A surface Co atom (bonded to H and 9 Co, and to B of the adsorbate; 0.1 Å above the adsorbate-free surface's top heavy atom; one of 2 alike) beside the adsorbed product of the step BH3 → BH2* + H* on Co(0001) (clean surface) (coverage 1.19 per nm²) was studied in PBEsol ΔSCF on r2SCAN+rVV10 geometries (remark: its lab check passed, but had no case like this; the product may have lower forms; about the mean of a spin-split line), where its core-level Co 2p3/2 binding-energy shift (relative to the substrate's own line) equals -0.12 eV.